First-principles data

GFN1-xTB (tight binding) gives TiSi4C5 (I-4, #82) (remark: doubtful) an electron band mass of 7.70 m0. PBEsol gives Rb2NbSeBr3F2 (Fmm2, #42) an electron band mass of 1.64 m0. rVV10 gives ZrPt2SSe5 (Cm, #8) an electron band mass of 0.52 m0. PBEsol predicts that Sc3In2YN6 (P-3m1, #164) has an electron band mass of 0.48 m0. r²SCAN gives MgCu2SiTe3Se (Cm, #8) (remark: doubtful) an electron band mass of 0.35 m0. PBEsol+U predicts that Al2GeO5 (Cmcm) has an electron band mass of 0.43 m0. rev-vdW-DF2 predicts that MgInAlTe4 (I-4, #82) (remark: doubtful) has an electron band mass of 0.42 m0. HISS+SOC gives Mg2HgSSe2 (P3m1, #156) an electron band mass of 0.16 m0. r2SCAN+SOC predicts that GaAl2BN4 (Pm, #6) has an electron band mass of 0.41 m0. r2SCAN+rVV10 predicts that MgBeSi2As4 (I-4, #82) has an electron band mass of 0.38 m0. PBEsol predicts that CsBeAs (P63/mmc) has an electron band mass of 0.28 m0. HSE06 gives Cu2HgSiSe3S (Cm, #8) an electron band mass of 0.14 m0.